Simulation summary

When Al,F-codoped t-Hf$_{0.5}$Zr$_{0.5}$O$_2$ (P42/nmc) with 3.12% Al on the cation sublattice and 1.56% F on the anion sublattice (fully relaxed, single Zr$_{16}$Hf$_{15}$AlO$_{63}$F SQS) is calculated with LDA (remark: not checked against measurements), the mean optical permittivity is 5.32.

We ran LDA on ZrO$_2$:Al,Ge (P21/c monoclinic), Al on 6.25% and Ge on 3.12% of cation sites, compensating vacancies on 1.56% of O sites (fully relaxed, single Zr$_{29}$Al$_2$GeO$_{63}$ SQS) (remark: not checked against measurements) and found that its mean optical permittivity is 5.14.

When the P21/c monoclinic phase of ZrO$_2$ with Cd dopants at 9.38% of cation sites and charge-neutralizing O vacancies at 4.69% of sites (fully relaxed, single Zr$_{29}$Cd$_3$O$_{61}$ SQS) is calculated with PBEsol (remark: not checked against measurements), the mean optical permittivity is 5.20.

When HfO$_2$, tetragonal, S.G. P42/nmc (polar-phase (101) in-plane lattice, ε$_∥$ = +3%, this phase in its lowest-energy epitaxial orientation) is calculated with PBEsol (remark: not checked against measurements; the tetragonal cell is distorted, and is tetragonal only on average), the mean optical permittivity is 5.08.

We ran r2SCAN+rVV10 on tetragonal ZrO$_2$:Y,W (P42/nmc, 12.5% Y and 6.25% W relative to all cations) (fully relaxed, single Zr$_{26}$Y$_4$W$_2$O$_{64}$ SQS) (remark: not checked against measurements; the tetragonal cell is distorted, and is tetragonal only on average) and found that its mean optical permittivity is 5.03.

We ran LDA on Ca-doped tetragonal (P42/nmc) HfO$_2$ with Ca on 3.12% of cation sites and compensating vacancies on 1.56% of O sites (epitaxial constraint: polar phase (111), biaxial strain -2%, orientation of lowest energy for this phase, 1 SQS, Hf$_{31}$CaO$_{63}$) (remark: not checked against measurements; the tetragonal cell is distorted, and is tetragonal only on average) and found that its mean optical permittivity is 5.00.

We ran r2SCAN on Al,Ce-codoped polar orthorhombic (Pca2_1) Hf$_{0.5}$Zr$_{0.5}$O$_2$ with Al on 6.25% and Ce on 3.12% of the cation sites and compensating vacancies on 1.56% of the O sites (fully relaxed, single Zr$_{15}$Hf$_{14}$Al$_2$CeO$_{63}$ SQS) (remark: not checked against measurements) and found that its mean optical permittivity is 4.87.

When Ge-doped tetragonal ZrO$_2$ (P42/nmc) with 6.25% of the cation sites substituted (epitaxial constraint: polar phase (111), biaxial strain -2%, orientation of lowest energy for this phase, 1 SQS, Zr$_{30}$Ge$_2$O$_{64}$) is calculated with LDA (remark: not checked against measurements), the mean optical permittivity is 5.47.